First-principles data

Crystal & Space group & System & Theory & Remark & Result \\
\hline
neutral Ga–N bond hydrolysis in Ga(OH)F(H$_{2}$O)–NHGa(OH)$_{2}$(H$_{2}$O) (GaN cluster model) in water & - & 3 further explicit waters, in pure water, hydrolysis & ωB97M-V/SMD//B3LYP-D4 & this method missed its lab check; the metal has fewer neighbors than in many solids, so may react far more easily than its film; the metal may hold too few waters; ωB97M-V's barriers on metals are below measured ones; forms with a further bridge, which can be much lower, were left out & contribution of the gas-phase electronic energy to Δ‡G at T = 25 °C 70.7 kJ/mol; continuum solvation contribution to the Gibbs energy of activation at 25 °C -12.3 kJ/mol; contribution of the zero-point energy change to the free energy of activation at 25 °C -6.1 kJ/mol; finite-temperature enthalpy correction to the Gibbs free energy barrier (without ZPVE) at 25 °C -1.4 kJ/mol; −TΔS contribution to ΔG‡ at 25 °C 2.6 kJ/mol \\
hydrogenated amorphous silicon, with 10% H (modelled as H12Si108) & - & reaction Si-H + NH3 → Si-NH2 + H2 of one molecule with one Si-H bond, at one 1.5 Å bond picked as typical, with the attacked Si bonded to H at 1.50, Si at 2.35, Si at 2.36 and Si at 2.36 Å, and the leaving H to 1 Si & rev-vdW-DF2 on r²SCAN+rVV10 geometries & not checked against measurements; a learned potential made the glass; some cells of the glass have a lower form & E(pre-reaction complex) − E(empty glass) − E(free molecule) 1.17 eV \\
p(2×2)-reconstructed Ge(100) slab (initially adsorbate-free, tilted dimers) with F added at a surface density of 15.6 nm⁻² & - & recoil ejection of F from the surface, kick along the outward normal to the F atom, which has 1 F-Ge bond to the surface and is outermost, 1.28 nm² cell at 0 K & r²SCAN molecular dynamics & this method missed its lab check on differences between elements' cohesive energies; from the kinematics of one elastic head-on hit from behind, so not a sputtering threshold & minimum He ion energy needed to transfer the threshold recoil energy 11.1 eV; minimum Ne ion energy needed to transfer the threshold recoil energy 6.41 eV; minimum Ar ion energy needed to transfer the threshold recoil energy 7.33 eV; minimum Kr ion energy needed to transfer the threshold recoil energy 10.6 eV; minimum Xe ion energy needed to transfer the threshold recoil energy 14.5 eV; minimum incident electron energy to transfer the threshold recoil energy 52.7 keV \\
amorphous indium gallium zinc oxide with an atomic ratio of In:Ga:Zn = 1:2:1 & - & O vacancy holding one H (charge 0; as H on metal; the missing O was bonded to 1 In and 2 Ga; nearest metals Ga at 1.8 Å, Ga at 2.3 Å, Ga at 3.1 Å, In at 3.4 Å and Ga at 3.5 Å) & r²SCAN & not checked against measurements; a learned potential made the glass; this form is never the stable one in HSE06 & overall ESR hyperfine broadening from In, Ga and H nuclei (standard deviation σ) 161.3 mT; standard deviation of the complete electron paramagnetic resonance line shape from hyperfine coupling to all indium, gallium and hydrogen nuclei but the single largest contributor 6.0 mT; fractional spin participation ratio in a supercell of approximately 170 atoms 0.017 \\
wurtzite GaN & P63mc & Li on Ga's site next to O on N's site, charge +1, spin 1, about C1 symmetry & r²SCAN on HSE06 geometries & - & summed spin population Σρ(Ga) -0.05 electrons; summed spin population Σρ(Li) 0.05 electrons; summed spin population Σρ(N) 2.00 electrons; summed spin population Σρ(O) 0.01 electrons \\
•N≡Ga3 center near the interface of HfO$_{2}$ on GaN(0001) & - & 1.2 Å into the GaN from interface 2, the N face, (000-1), of GaN against HfO2, total charge +1, reaction: among the atoms of N-H + H on an anion, a step that breaks N-H and O-H and forms N-H and O-H & r²SCAN & one path at one site in one model; a more direct path may be much lower; only H's modes are counted, with one too many at the saddle; not checked against measurements & ZPE(TS) − ZPE(initial state), H isotope -0.124 eV; ZPE(TS) − ZPE(initial state), D isotope -0.088 eV; ZPVE correction to the reverse reaction barrier with H -0.123 eV; zero-point energy correction to the reverse barrier for deuterium -0.087 eV; ZPE correction to the reaction energy (H) 0.000 eV; zero-point energy correction to the reaction energy, with deuterium 0.000 eV \\
aqueous HCl-assisted H$_{2}$O$_{2}$ oxidation of the Ge-H bond of Ge(SiH$_{3}$)$_{3}$-H, a cluster model for SiGe & - & 3 further explicit waters, etchant at 1 mol/L, its parts already together, one-step oxidation & LC-ωPBE-D3(BJ)/SMD//B3LYP-D4 & this method missed its lab check & free energy of the pre-reaction complex with respect to the isolated reactants at 25 °C 26.9 kJ/mol; Gibbs free energy of activation from the separated reactants, Ge–O and H–O forming, Ge–H and O–O breaking, H transferred, T = 25 °C 144.7 kJ/mol; relative Gibbs energy of the post-reaction complex (25 °C, separated reactants as zero) -363.8 kJ/mol \\
RhSi & Pnma & Ru migration by the vacancy mechanism, on Rh's site, paired with a vacancy of Rh, axes b < a < c & r²SCAN & - & ruthenium Bader net charge in the minimum-energy state -0.80 e; μ(Ru) in the lowest-energy state 0 μB; relaxation volume in the lowest-energy state -3.9 Å^3; d$_{min}$(Ru-Si) in the lowest-energy configuration 2.40 Å; d$_{min}$(Ru-Rh) in the lowest-energy configuration 2.92 Å \\
ferroelectric LiTaO$_{3}$ & - & Fe-on-Ta substitution (FeTa) & r²SCAN & - & d$_{NN}$(Fe–O) at q = +5 1.66 Å; iron displacement from the lattice site in the +5 charge state 0.38 Å; d$_{NN}$(Fe–O) at q = +4 1.68 Å; iron displacement from the lattice site in the +4 charge state 0.33 Å; d$_{NN}$(Fe–O) at q = +2 1.82 Å; iron displacement from the lattice site in the +2 charge state 0.23 Å \\
the reaction SiH3CH3* → SiH2CH3* + H* on Ni/Si-terminated NiSi(111) precovered with 1.7 CH2CHCH2 per nm² & - & 1.16 nm² cell & harmonic transition-state theory on r²SCAN+rVV10//rev-vdW-DF2 & the same calculation in rev-vdW-DF2 missed its lab check on clean surfaces' barriers & lg(k$_{fwd}$/s⁻¹) at 200 °C 12.6; lg(k$_{fwd}$/s⁻¹) at 300 °C 12.4; lg(k$_{fwd}$/s⁻¹) at 400 °C 12.3; log10(k$_{rev}$/s⁻¹) at 300 °C, per site at unit coverages 1.8; log10(reaction probability per collision from the gas) at 300 °C, site blocking by the layer ignored -0.1 \\
bare Pd(111) & - & O atom (in C5O5W; bonded to C; O-C 1.14 Å) of reacted W(CO)6 (split into C5O5W (on Pd) and CO (on Pd)), coverage 0.95 per nm² & r²SCAN on r²SCAN+rVV10 geometries & other products may be lower; a charge-transfer final state, so the main line may lie higher & Q$_{Bader}$ of O (final state, incl. core-hole charge) -0.70 e; Bader electrons gained by the adsorbate upon core-hole creation (overestimates the charge transfer) 0.93 \\
amorphous indium gallium zinc oxide with an atomic ratio of In:Ga:Zn = 5:1:6 & - & O atom (bonded to 2 In and 2 Zn; 3.69 Å from the defect) at an O vacancy with one H 2.5 Å away (charge -1; as H on metal; the missing O was bonded to 3 In; the metals nearest to the vacant site are In at 1.9 Å, In at 2.2 Å, In at 2.4 Å, In at 2.5 Å and Ga at 3.6 Å) & HSE06 on r²SCAN geometries & such values missed their lab check; a learned potential made the glass; it may ionize in a larger cell; metals trap two of the electrons, and in HSE06 such forms are almost never as stable as charge +1; includes a lasting rearrangement of the glass & C_Q (e²qQ/h) of ¹⁷O -2.39 MHz \\